DFT results

crystal; space group; system; functional; remark; smallest-magnitude ¹¹B A-tensor principal component [MHz]; intermediate-magnitude principal value of the ¹¹B hyperfine tensor [MHz]; principal ¹¹B hyperfine coupling constant with the largest absolute value [MHz]; core spin-polarisation contribution to the ¹¹B Fermi contact term [MHz]
h-BN; P63/mmc, No. 194; nitrogen on the boron site (N_{B}), at the measured lattice, charge -1, spin 1/2, about Cs symmetry, nucleus: B with 3 N at 1.38 to 1.48 Å, 2.84 Å from the atom with the most spin, mean of 2 alike; HSE06; "a lower, rearranged state exists; in a test radical the isotropic part was over 25% off the all-electron value"; -1.33; -2.17; -5.72; -1.38